CaPdF$_{6}$ (space group Fm$\bar{3}$m) by SevenNet-0 (machine-learned potential) → ΔH$_{f}$ -2.22 eV/atom
TiTe$_{2}$S (space group P2$_{1}$/m) by r2SCAN+D3(BJ) → mean S NN distance 2.472 Å, mean Te NN distance 2.656 Å
In4AlP3Sb2 (space group Imm2), on the lattice of In4AlAs3Sb2 by DFT-r2SCAN → lowest ω$_{opt}$(Γ) (< 0 if imaginary) 39.28 cm⁻¹
Hg$_{2}$SiSe$_{2}$S$_{2}$ (space group P1) by MACE-MPA-0 (machine-learned potential) → polycrystalline shear wave velocity 1.648 km/s, Debye characteristic temperature from elastic data 184.0 K